PtSrGe3 (space group I4mm, tetragonal) by DFT (r2SCAN) => near-Fermi-level density of states (DOS, window half-width ≈ 0.4 eV) 0.304 states/eV per atom
HfW2VO8 (space group Pmm2) by DFT (PBEsol) (remark: doubtful) => near-Fermi-level density of states (DOS, window half-width ≈ 0.4 eV) 0.535 states/eV per atom
cobalt monophosphide, (100)-oriented film, ~8 Å thick by WC => work function φ 4.90 eV
pyrite-type palladium diselenide, As atom occupying a Se lattice site, sublattice concentration 1/16 by rSCAN => near-Fermi-level density of states (DOS, window half-width ≈ 0.4 eV) 0.527 states/eV per atom
PZT 50/50 (space group I4mm, tetragonal), neutral O monovacancy (next to 1 Ti), 30-atom cell, chemical potentials of the pure elements by DFT (PBE) => formation energy 5.10 eV
Al4GaP5 (space group Cm, monoclinic), C atom occupying a P lattice site (site 3 of 5), sublattice concentration 1/15 by optB88-vdW (remark: doubtful: it includes the strain energy of another functional's geometry) => substitutional energy 2.47 eV
GaInN2 (space group P3m1, trigonal), neutral In monovacancy (site 1 of 3), simulation box of 36 atoms by DFT (r2SCAN) => total spin moment m_s of the cell 3 μ_B, largest on-site spin moment 0.519 μ_B
AlGaIn2Sb4 (space group Pmm2, orthorhombic) by DFT (PBEsol) => lattice constant a 4.484 Å, cell parameter along the b axis 8.955 Å, c-axis lattice parameter 6.308 Å, density ρ 5.332 g/cm3, average nearest-neighbour interatomic distance 2.707 Å, average nearest-neighbor distance around Sb (CN = 4) 2.741 Å
normal spinel zinc orthostannate, neutral Zn monovacancy, simulation box of 28 atoms by DFT (PBE) => total spin moment m_s of the cell 2 μ_B, largest on-site spin moment 0.168 μ_B
SnGe2O6 (space group C2/c), (001) surface, 7.9 Å film by DFT (r2SCAN) => theoretical band gap 1.62 eV
SnSi6Ge7 (space group Cm), neutral Li interstitial, 42-atom cell, from the pure elements by DFT (r2SCAN) (remark: doubtful: it includes the strain energy of another functional's geometry) => formation energy 0.21 eV
Fe4Mn3(0001) slab (space group R-3m, rhombohedral), t_film = 11.2 Å by DFT (r2SCAN) => net magnetization 2.43 Bohr magnetons per atom
RuMoGe2(100) slab (space group P2_1, monoclinic), t_film = 9.8 Å by PET-OMat-S (machine-learned potential) => γ_surf 1.85 J/m^2
rock-salt zinc(II) oxide(110) slab, t_film = 4.6 Å by DFT (PBE) => work function φ 4.97 eV [experiment: ZnO (P63mc): work function 4.3 eV (approximate, electron transport layer)]
AlB2-type yttrium diboride(11-20) slab, t_film = 11.5 Å by optB88-vdW => near-Fermi-level density of states (DOS, window half-width ≈ 0.2 eV) 0.389 states/eV per atom
MoHfN2(100) slab (space group Pnnm, orthorhombic), t_film = 7.5 Å by DFT-LDA (remark: doubtful: it includes the strain energy of another functional's geometry) => γ_surf 2.66 J/m^2
In2PSb(11-20) slab (space group R3m, rhombohedral), t_film = 4.4 Å by DFT (r2SCAN) => CBM depth below vacuum 3.52 eV
NbTaScYO8 (space group C2, monoclinic) by DFT (PBE) => average nearest-neighbor distance around Y (CN = 8) 2.351 Å, average nearest-neighbor distance around Sc (CN = 8) 2.289 Å
Al2GaInO6 (space group Cm, monoclinic), neutral O monovacancy (next to 2 Al and 1 Ga), 30-atom cell, chemical potentials of the pure elements by MACE-MPA-0 (machine-learned potential) => formation energy 5.12 eV
AuPd2Mn3(010) slab (space group Cmmm, orthorhombic), t_film = 18.1 Å by DFT (PBE) => theoretical band gap 0.00 eV
MnFe2Co2 (space group Imm2), (010) surface, 5.2 Å film by DFT (PBEsol) (remark: doubtful) => theoretical band gap 0.00 eV
GaAlSbBi(11-20) slab (space group R3m, rhombohedral), t_film = 4.5 Å by DFT (PBEsol) => ionization potential (IP) 4.81 eV
Sn2Au(111) slab (space group Fm-3m, cubic), t_film = 7.7 Å by revPBE (remark: doubtful: it includes the strain energy of another functional's geometry) => γ_surf 0.28 J/m^2
TiAl2 (space group I41/amd), (001) surface, 18.2 Å film by DFT (PBE) => average nearest-neighbour interatomic distance 2.736 Å, geometric slab thickness excluding atomic radii 16.42 Å, shortest interatomic distance d_min 2.695 Å